Computed values

DFT-PBEsol gives the band of the bend of OH bonded to Hf and Si (the higher in wavenumber of 2 such; one mode per cell) at the reacting site after the step O-Hf(C5H5)(OH)2* + H2O → O-Hf(OH)3* + CpH (earlier: HfCp(NMe2)3 binds at O-H and loses NMe2 as HNMe2, then H2O replaces the grafted group's NMe2 with OH, releasing HNMe2 (twice)) on α-cristobalite SiO₂(101) surface with 4.9 single silanol groups per nm² (1.6 nm² cell) (remark: not checked against measurements; the product may have lower forms) an integrated IR absorption intensity per cell, polarised along the surface normal of 260 km/mol.

rev-vdW-DF2 predicts that the band of the C-H stretch of CH bonded to two C and O (one mode per cell) at the reacting site before the step O-AlMe(OiPr)* + H2O → O-Al(OH)(OiPr)* + CH4 (earlier: AlMe2(OiPr) monomer binds at O-H and loses Me as CH4) on amorphous InGaZnO₄ with a surface OH density of 6.9 nm⁻² (1.2 nm² cell) (remark: not checked against measurements; one small patch, and a learned potential made the glass) has an integrated IR absorption intensity per cell, polarised along the surface normal of 6.4 km/mol.

r2SCAN+rVV10 predicts that the band of the symmetric Hf-N stretch of NH2 bonded to Hf (one mode per cell) at the reacting site after the step N-Hf(NH2)(NEtMe)2* + NH3 → N-Hf(NH2)2(NEtMe)* + HNEtMe (earlier: Hf(NEtMe)4 binds at N-H and loses NEtMe as HNEtMe, then NH3 replaces the grafted group's NEtMe with NH2, releasing HNEtMe) on β-Si3N4(0001) with 6.0 NH2 and 6.0 NH per nm² (1.5 nm² cell) (remark: not checked against measurements; the product may have lower forms; less sure, as it couples to atoms that were held) has an integrated IR absorption intensity per cell, polarised along the surface normal of 42 km/mol.

r2SCAN+rVV10 gives the band of the Si-H stretch of SiH3 bonded to C (2 modes per cell) at the reacting site after the step Si2H6(g) → SiH3* + SiH3* (at the two atoms of one dimer (bare Si and bare C)) on Si(001)-2×1 with adsorbed H on all spectator sites (2.4 nm² cell) (remark: not checked against measurements; the product may have lower forms) an integrated IR absorption intensity per cell, polarised along the surface normal of 39 km/mol.

r2SCAN+rVV10 gives the band of the Rh-Si stretch of Si bonded to three C and Rh (mixed with the skeletal bend at Si bonded to three C and Rh; one mode per cell) at the reacting site after the step SiMe3(NMe2) → SiMe3* + NMe2* on clean Rh(111) (1.0 nm² cell) (remark: not checked against measurements; the product may have lower forms) an integrated IR absorption intensity per cell, polarised along the surface normal of 3.9 km/mol.

DFT-PBEsol gives the band of the rock of NH2 bonded to two Hf (2 modes per cell) at the reacting site before the step N-H* + MoO2Cl2 → N-MoO2Cl* + HCl on aminated monoclinic HfO2(001), with 3.8 bridging NH2 and 3.8 bridging OH per nm² (1.1 nm² cell) (remark: not checked against measurements; rough, from few k-points) an IR intensity per cell summed over both in-plane directions of 54 km/mol.